Task: estimate the detailed balance with unit sticking on r2SCAN+rVV10//rev-vdW-DF2 result for CH$_3$C(CH$_3$)O adsorbed on the Si/Ti termination of Ti$_5$Si$_3$(0001) (remark: the same calculation in rev-vdW-DF2 missed its lab check on binding energies; run without spin, with rev-vdW-DF2's change with spin added; the program warned about an electronic state).
Answer: desorption rate constant at 200 °C, log10(k/s⁻¹) -12.0, desorption rate constant at 300 °C, log10(k/s⁻¹) -6.7 and desorption rate constant at 400 °C, log10(k/s⁻¹) -3.1